Crystal; Space group; Functional; Result
Ag₂SiAs₂; I4̄2d, No. 122; hybrid DFT (HSE06); computed bandgap energy 0.62 eV
CdZn4S2Se3; R3m; DFT (r2SCAN); hole conductivity effective mass (directional harmonic mean) 0.322 m₀